{"compound": "Si", "system": "C–B complex (C_{i}–B_{Si}), charge 0, C2v symmetry, atom: the defect's B, with 1 C and 2 Si as neighbours", "method": "DFT-r2SCAN", "largest wavenumber from the one-atom partial Hessian (rest of the lattice frozen) [cm^-1]": 872, "single-atom vibrational frequency along the axis of intermediate stiffness with all other atoms frozen [cm^-1]": 610, "lowest principal Einstein frequency of the atom with the rest of the lattice held fixed [cm^-1]": 396}
{"compound": "chlorine incorporated in place of oxygen in a low-density amorphous InGaZnO4 network (mass density 5.24 g/cm³)", "system": "site average, EF at the conduction-band edge, referenced to ½Cl2 and ½O2", "method": "DFT-r2SCAN", "remark": "a learned potential made the glass; not checked against measurements", "E_f (q = +1) [eV]": 1.24}
{"compound": "bare Ir(111) surface", "system": "C atom (in C9H17N2Zr; bonded to 3 H and N; one of 4 alike) of reacted ZrCp(NMe2)3 (split into C9H17N2Zr (on Ir) and C2H6N (on Ir)), adsorption density 0.98 nm⁻²", "method": "r2SCAN on r2SCAN+rVV10 geometries", "remark": "other products may be lower", "C Bader charge (ground state) [e]": 0.30, "Bader atomic charge q(C) in the core-hole final state, hole charge counted [e]": -0.81, "number of electrons gained by the adsorbate on core-hole formation from Bader analysis, which overestimates the charge transfer": 0.62, "initial-state C 1s CLS range over like atoms (max − min) [eV]": 0.06}
{"compound": "bixbyite In2O3", "system": "vacancy–Sn complex (VIn–SnIn), charge -1, spin 1/2, on the In site with 6 O at a mean 2.18 Å and the In site with 6 O at a mean 2.19 Å, about C1 symmetry, nucleus: O with 4 In at 2.17 to 2.26 Å, 2.73 Å from the atom with the most spin", "method": "DFT-HSE06", "remark": "this charge is never the stable one", "¹⁷O Fermi contact term [MHz]": -4.82, "¹⁷O axial hyperfine parameter b with A∥ = a + 2b [MHz]": -8.68, "nuclear quadrupole coupling constant of ¹⁷O [MHz]": 1.99, "ηQ": 0.75, "site spin magnetisation (Voronoi-cell integration) [electrons]": 0.046, "local s-channel spin population (PAW-sphere projection) [electrons]": 0.001}